Calculations on the reaction Si-F + HF → Si-F + HF of one molecule with one Si-F bond in fluorosilicate glass (SiOF) with 7% F (modelled as Si36F8O68) (at one 1.58 Å bond picked as typical, with the attacked Si bonded to F at 1.58, O at 1.60, O at 1.60 and O at 1.61 Å, and the leaving F to 1 Si, in the product) with r2SCAN+rVV10 (remark: the glass is a bond-switching model) yield a distance from the attacked Si to the molecule's F of 1.58 Å.